DFT results

## In2TeSe2 [I4_1md, no. 109]
r²SCAN+rVV10 with independent particles and r²SCAN+rVV10's gap, where absorption reaches 1 per μm results
photon energy at which absorption reaches 1 per μm: 1.83 eV

## Ga2TeSe2 [I4_1md, no. 109]
r²SCAN+rVV10 with independent particles and r²SCAN+rVV10's gap, where absorption reaches 1 per μm results
remark: by direct transitions alone, 0.31 eV above the indirect gap
photon energy at which absorption reaches 1 per μm: 2.33 eV

## BaTe2O6 [P312]
r²SCAN+rVV10 with independent particles and HSE06's gap, where absorption reaches 1 per μm results
remark: by direct transitions alone, 0.41 eV above the indirect gap
photon energy at which absorption reaches 1 per μm: 3.74 eV

## Cs6S3Br7 [P2]
r²SCAN+rVV10 with independent particles and HSE06's gap, where absorption reaches 1 per μm results
remark: by direct transitions alone, 0.12 eV above the indirect gap
photon energy at which absorption reaches 1 per μm: 3.29 eV

## KCO [I4/mmm, no. 139]
an independent-particle absorption spectrum (r²SCAN, shifted to HSE06's gap) results
photon energy at which absorption reaches 1 per μm: 4.12 eV
electronic permittivity by independent particles: 2.87
Abbe number: 31.3
spread of the onset of absorption between polarisations: 2.14 eV
theoretical height of the onset of absorption above the band gap: 0.50 eV

## Be10P2Se7 [I-4m2, no. 119]
r²SCAN+rVV10 with independent particles and HSE06's gap, where absorption reaches 1 per μm results
remark: 1.00 eV above the gap
photon energy at which absorption reaches 1 per μm: 3.12 eV

## Ba2CaMoO6 [Fm-3m]
r²SCAN with independent particles and HSE06's gap, where absorption reaches 1 per μm results
remark: 0.41 eV above the gap
photon energy at which absorption reaches 1 per μm: 3.87 eV

## ScTi2S4Cl3 [P-3]
an independent-particle absorption spectrum (r²SCAN+D4, shifted to HSE06's gap) results
photon energy at which absorption reaches 1 per μm: 0.78 eV
electronic permittivity by independent particles: 8.77
long-wave birefringence by independent particles: 0.960
long-wave refractive index by independent particles: 2.96
theoretical height of the onset of absorption above the band gap: 0.12 eV

## SrCaSi [P4/nmm, no. 129]
r²SCAN with independent particles and r²SCAN's gap, where absorption reaches 1 per μm results
remark: by direct transitions alone, 0.13 eV above the indirect gap
photon energy at which absorption reaches 1 per μm: 0.74 eV

## tetragonal tungsten trioxide [P4/nmm, no. 129]
an independent-particle absorption spectrum (r²SCAN+D4, shifted to HSE06's gap) results
photon energy at which absorption reaches 1 per μm: 2.86 eV
electronic permittivity by independent particles: 5.47
long-wave birefringence by independent particles: 0.219
long-wave refractive index by independent particles: 2.34
theoretical height of the onset of absorption above the band gap: 1.12 eV
lab value: WO3 (P21/c): electronic permittivity = 5 (300 K), size of the birefringence = 0.42 (single crystal, 298 K, maximum birefringence, modified Chaulnes method), refractive index = 2.5 (single crystal, 298 K, mean of principal indices, modified Chaulnes method)

## chalcopyrite silver aluminum selenide [I-42d, no. 122]
r²SCAN+rVV10 with independent particles and r²SCAN+rVV10's gap, where absorption reaches 1 per μm results
photon energy at which absorption reaches 1 per μm: 2.03 eV

## CsBiHgSe3 [Cmcm], gap: own, wavelength: 2000, thickness: 500
r²SCAN+rVV10 with independent particles and r²SCAN+rVV10's gap, where absorption reaches 1 per μm results
remark: by direct transitions alone, 0.16 eV above the indirect gap
photon energy at which absorption reaches 1 per μm: 1.57 eV

## ThBr2Cl2 [C2/m, no. 12]
r²SCAN+rVV10 with independent particles and HSE06's gap, where absorption reaches 1 per μm results
remark: by direct transitions alone, 0.10 eV above the indirect gap
photon energy at which absorption reaches 1 per μm: 4.88 eV

## ThTe2Br2 [P-1], gap: HSE06, wavelength: 589, thickness: 500
r²SCAN with independent particles and HSE06's gap, where absorption reaches 1 per μm results
remark: by direct transitions alone, 0.11 eV above the indirect gap
photon energy at which absorption reaches 1 per μm: 1.89 eV

## Rb2K2BeAs2 [R-3m]
an independent-particle absorption spectrum (r²SCAN, shifted to HSE06's gap) results
remark: by direct transitions alone, 0.85 eV above the indirect gap
photon energy at which absorption reaches 1 per μm: 2.35 eV

## NaBaAs [F-43m]
r²SCAN+rVV10 with independent particles and HSE06's gap, where absorption reaches 1 per μm results
remark: by direct transitions alone, 0.63 eV above the indirect gap
photon energy at which absorption reaches 1 per μm: 2.23 eV